DFT (r2SCAN) gives extra H atom at an interstitial site near the amorphous Y2O3/amorphous SiO2 interface (within amorphous SiO2, 3.9 Å off interface 1, attached to 1 O in charge state q = +1, to 1 Si in charge state q = -1) (remark: one site in one model; a metastable level in HSE06; the same calculation in HSE06 missed its lab check) an E_t − E_v (+1/0), a-Y2O3 of 3.05 eV.